Computed values

Nb2TaMo6 (space group C2/m)
functional: GGA-PBEsol
volume: 16.0 Å³ per atom

Sc3RuIr2Al3 (space group P-62m), -1.2% [0001] uniaxial strain
functional: vdW-DF3-opt1
remark: doubtful
density of states within about 0.2 eV of the Fermi level: 0.773 states/eV per atom

Sr2SH2 (space group P-3m1), strained +6.75% in shear between [1-100] and [0001]
functional: WC
median energy of the optical transitions: 6.208 eV

γ-InSe (space group R3m)
functional: HSE06+D3(BJ)
computed band gap: 1.16 eV
experimental value: band gap 1.26 eV (γ, single crystal, 300 K, direct)

ScVMo4 (space group C2/m)
functional: r²SCAN
mean distance from the V site to its 8 nearest neighbours: 2.758 Å

Cr2PdTe6 (space group P-31m)
functional: rev-vdW-DF2
energy of formation: -0.19 eV per atom

Ni4Se (space group P-421c)
functional: SevenNet-0 (machine-learned potential)
highest zone-centre vibration of the computed cell: 290.5 cm⁻¹

Pb2GeS3 (space group Amm2), using the Pb2SnS3 cell parameters
functional: GGA-PBEsol
mean electron mass: 0.21 electron masses

CaYSe2 (space group P63/mmc)
functional: WC
remark: doubtful: it includes the strain energy of another functional's geometry
energy relative to the R-3m structure: 48.04 meV/atom

SnBiAs2 (space group R3m)
functional: HSE
computed band gap: 0.00 eV

BeMgGe2P4 (space group I-4)
functional: r²SCAN
energy of formation: -0.32 eV per atom

Ir7Sn (space group Fm-3m)
functional: HSE
bulk modulus: 346 GPa

UAsSe (space group P4/nmm)
functional: TASK
density of states within about 0.2 eV of the Fermi level: 0.846 states/eV per atom
spin polarisation near the Fermi level: 85.12 %
largest spin moment on one atom: 2.481 μB
experimental value: ordered moment 1.36 μB (for U, neutron diffraction)

Pb4MgS5 (space group I4)
functional: HSE
volume: 25.1 Å³ per atom

NiAuIn (space group Imma)
functional: r²SCAN
lattice constant a: 5.541 Å
lattice constant b: 6.645 Å
lattice constant c: 5.980 Å
density: 11.18 g/cm³
mean distance to the nearest neighbour: 2.629 Å

C28H16N2 (space group C2/c), strained +2.4% in shear between [010] and [001]
functional: r2SCAN+D3(BJ)-ATM
remark: doubtful
mean electron mass: 4.37 electron masses

Cu4TeSe5 (space group I4/m)
functional: r²SCAN
volume: 18.6 Å³ per atom

SeO2 (space group P42/mbc), at 1.5 GPa
functional: HSE06+D3(BJ)
computed smallest direct gap: 5.247 eV
median energy of the optical transitions: 8.568 eV

Zn4SeTe2S (space group Cm), +0.8% uniaxial strain along [001]
functional: r²SCAN
mean electron mass: 0.15 electron masses

Pb4CdS2Se3 (space group R-3m)
functional: DFT-LDA
mean electron mass: 0.12 electron masses

NbO2 (space group Fmm2)
functional: LDA+U
density of states within about 0.2 eV of the Fermi level: 0.528 states/eV per atom
mean Fermi velocity: 2.714 10⁵ m/s

La2Ni4ZnTl3 (space group P-4m2)
functional: MVS
computed band gap: 0.00 eV

Ni2BrCl3 (space group P1), P1 order with 36% unlike pairs
functional: rVV10
remark: doubtful: it relaxed to a cell whose proportions differ from the given one's by over 8%
bulk modulus: 25 GPa

orthorhombic-I ZrO2, strained +1.5% in shear between [010] and [001]
functional: r²SCAN
mean distance to the nearest neighbour: 2.087 Å
shortest distance from Zr to its first shell of neighbours: 2.047 Å
longest distance from Zr to its first shell of neighbours: 2.242 Å

Rb2KCu3Sb2 (space group R-3m)
functional: MACE-MPA-0 (machine-learned potential)
elastic constant C44: 7.09 GPa
Poisson's ratio (Hill average): 0.368
longitudinal speed of sound in a polycrystal: 2.588 km/s
transverse speed of sound in a polycrystal: 1.183 km/s
elastic Debye temperature: 126.1 K

Ag7In (space group Fmmm), using the Ag7Al cell parameters
functional: TPSS
computed band gap: 0.00 eV

CrCu3 (space group Pmmn)
functional: r²SCAN
density of states within about 0.2 eV of the Fermi level: 0.434 states/eV per atom
largest spin moment on one atom: 3.610 μB

BaLuMn2O6 (space group P4/mmm)
functional: LDA+U+SOC
computed band gap: 0.00 eV

Ga3BP2Sb2 (space group Cm)
functional: HSE
remark: doubtful: it includes the strain energy of another functional's geometry
energy of formation: -0.15 eV per atom

Ga2TeS (space group P-6m2), P3m1 ordered phase, 0% dissimilar pairs
functional: HSE06+D3
density: 4.728 g/cm³
mean distance to the nearest neighbour: 2.464 Å
lattice constant a: 3.839 Å
lattice constant c: 32.93 Å

W2S3Se (space group Cm)
functional: r2SCAN+D3(BJ)
computed band gap: 1.11 eV

Mo2SnSi (space group R3m)
functional: r²SCAN
density: 8.442 g/cm³
mean distance to the nearest neighbour: 2.630 Å
lattice constant a: 3.078 Å
lattice constant c: 24.36 Å
mean distance from the Si site to its 6 nearest neighbours: 2.562 Å